{"formula": "V7Pd9", "sg": "I4/mmm", "xc": "r2SCAN meta-GGA", "volume per atom [Å3/atom]": 14.0}